Within r2SCAN, the (100) monoclinic Zr-Co-Ni compound Zr2CoNi surface in No. 11 (film thickness 9.8 Å) is found to have a WF of 3.75 eV.

Within r2SCAN, the (110) tetragonal Nb-Ru-Al compound NbRu2Al surface in No. 123 (film thickness 6.5 Å) is found to have a WF of 4.66 eV.

Ge substituting for Sb (site 3 of 4) in a sheet of In2Sb4Se4Te5 (25% Ge substitution) was studied in HSE06, where its WF equals 5.43 eV.

Within mBEEF, the (010) surface of HfRuSi in Pnma (6.1 Å film) is found to have a WF of 4.49 eV.